Computed values

NiAl(110) (clean surface), surface Al atom (bonded to 6 Ni and 3 Al, and to N of the adsorbate; 0.2 Å above the adsorbate-free surface's top heavy atom) beside intact adsorbed SiH2(NMe2)2, coverage 1.08 per nm² by r²SCAN on r²SCAN+rVV10 geometries -> ground-state QTAIM charge of Al 1.78 e, Al Bader charge (core-hole state, incl. hole charge) 0.35 e